DFT results

Q: What does r2SCAN+rVV10 give for Ag₃BrCl₄ (No. 9)?
A: The NN Ag–Cl separation is 2.47 Å and the NN Ag–Br separation is 2.61 Å.

Q: What does DFT (r2SCAN) give for RhPtGe2 (Pmn21)?
A: The density of states at the Fermi energy including spin-orbit interaction is 0.14 per eV per atom.

Q: What does r2SCAN+rVV10 give for La₅Se₅S₂ (No. 12)?
A: The Fermi-level DOS projected onto La 5d orbitals (per eV per La atom) is 0.29, the Fermi-level DOS projected onto La 4f orbitals (per eV per La atom) is 0.052, the Fermi-level DOS projected onto Se 4p orbitals (per eV per Se atom) is 0.020 and the Fermi-level DOS projected onto S 3p orbitals (per eV per S atom) is 0.011.

Task: estimate the DFT (r2SCAN) result for ZrHf₃Sc₂N₆ (No. 12).
Answer: T_vis of a 10 nm film 80 %, hyperbolic window width 0.00 eV and mean ε2 over 800–2500 nm (interband only, no Drude term) 18

Task: estimate the r2SCAN shifted to the HSE06 gap result for RbNaTcO4 (I-4).
Answer: RI (long-wavelength limit) 1.63, high-frequency dielectric constant 2.66, refractive index at 589 nm 1.64, birefringence Δn at long wavelengths 0.004, birefringence Δn at 589 nm 0.018 and threshold energy for direct absorption of 1 per micrometer 1.86 eV

Task: estimate the DFT (r2SCAN) result for K2Pd(OH)6 (R-3).
Answer: elastic modulus c15 -2.0 GPa

Task: estimate the r2SCAN with spin–orbit coupling result for Rb₂Te₅ (No. 12).
Answer: valence-band spin splitting 0.00 meV, VB spin-splitting coefficient α 0.00 eV Å, conduction-electron spin splitting 0.00 meV and spin-splitting coefficient α for conduction electrons 0.00 eV Å

Q: What does r2SCAN+rVV10 give for C₁₂H₆N₄ (No. 2)?
A: The shear modulus G is 7.2 GPa, the Young's modulus is 18.9 GPa, the Poisson ratio is 0.31, the D_calc is 1.51 g/cc, the K is 11.1 GPa and the universal elastic anisotropy index is 12.